Computed values

Crystal & Functional & Remark & Migration barrier on the upper terrace, by hopping [eV] & Barrier to adatom hopping along the ascending step edge, on the lower terrace side [eV] & E$_{a}$ for step descent by hopping (initial state at the upper step edge) [eV] & Step-edge (Ehrlich–Schwoebel) barrier for interlayer hopping, descent saddle minus terrace saddle [eV] \\
\hline
adsorbed Ag monomer at a type-B step (triangular microfacet) on Re(0001) & GGA-PBEsol & the same calculation in r2SCAN+rVV10 missed its lab check on barriers & 0.102 & 0.409 & 0.322 & 0.268 \\